Calculated properties

| Crystal | Symmetry | Case | Theory | γ_surf [J m-2] |
|---|---|---|---|---|
| Fe4RhGe(110) surface | P4/mmm, tetragonal | - | r2SCAN meta-GGA | 1.76 |
| Pd2InAl | P4/mmm | (102) surface | r2SCAN meta-GGA | 1.10 |
| HfTiB4 | P6/mmm | (10-12) surface | r2SCAN meta-GGA | 3.13 |
| V12CrSi3(122) surface | Pmmm, orthorhombic | - | r2SCAN meta-GGA | 2.58 |
| LiPF6·3H2O(11-21) surface | P6_3mc, hexagonal | - | r²SCAN+rVV10 | 0.27 |
| Rb3TeSe2(11-20) surface | P-62m, hexagonal | - | r²SCAN+rVV10 | 0.26 |
| BaWN3(10-2) surface | P2_1/c, monoclinic | - | r2SCAN meta-GGA | 0.65 |
| Bi3Se4Br(201) surface | C2/m, monoclinic | - | r²SCAN+rVV10 | 0.26 |
| Ga5As3Se3(110) surface | Pmm2, orthorhombic | - | r²SCAN+rVV10 | 0.85 |
| LaCoSi3 | I4mm | (110) surface, no spin | r2SCAN meta-GGA | 1.35 |
| SrPd6Sn4(11-21) surface | P-6m2, hexagonal | - | DFT (PBEsol) | 1.11 |
| PtTe5(001) surface | P2/m, monoclinic | - | r2SCAN meta-GGA | 0.09 |